DFT results

HSE06 gives a sheet of AmOBr (remark: doubtful) an electron affinity of 4.55 eV.